Calculated properties

formula & system & theory & remark & initial-state In 1s binding-energy shift (relative to its element's mean in the defect-free film) [eV] & initial-state In 1s binding-energy shift (relative to the same atom without the defect) [eV] \\
\hline
amorphous InGaZnO$_4$ & In atom (bonded to 5 O; to 6 O without the defect; 2.43 Å from the defect) at an O vacancy (charge +2; the missing O was bonded to 2 In, 1 Ga and 1 Zn; nearest metals Ga at 2.1 Å, In at 2.4 Å, Zn at 2.6 Å, In at 2.8 Å and Zn at 3.2 Å) & r²SCAN & not checked against measurements; a learned potential made the glass; includes a lasting rearrangement of the glass; without the cell's charged background, about 0.2 eV higher per unit of positive charge; with the core hole its sign may differ & 0.47 & 0.17 \\